Calculated properties

An As atom occupying a Te lattice site (AsTe) in Cs2Te2 (Pbam, orthorhombic) was studied in DD-RSH-CAM, where its transition level above valence band (+1/0) equals 0.40 eV, its transition level below conduction band (+1/0) equals 2.01 eV, its transition level above valence band (0/-1) equals 1.26 eV and its transition level below conduction band (0/-1) equals 1.16 eV. Within HSE06, a Ge-on-S antisite (GeS) in olivine-type Mg2GeS4 (8d site (0.17, 0.52, 0.25)) is found to have a transition level above valence band (+3/+2) of 0.79 eV, a transition level below conduction band (+3/+2) of 2.71 eV, a transition level above valence band (+2/+1) of 1.37 eV, a transition level below conduction band (+2/+1) of 2.12 eV, a transition level above valence band (+1/0) of 1.94 eV and a transition level below conduction band (+1/0) of 1.56 eV. S on O's site in CaO2 (C2/c) was studied in r2SCAN with HSE06 band edges (remark: further charges may be stable), where its transition level above valence band (+1/0) equals 1.76 eV and its transition level below conduction band (+1/0) equals 3.54 eV. An Al atom occupying a Mg lattice site (AlMg) in norsethite BaMgC2O6 (R-3c, rhombohedral) was studied in HSE06, where its transition level above valence band (+1/0) equals 5.26 eV and its transition level below conduction band (+1/0) equals 1.02 eV.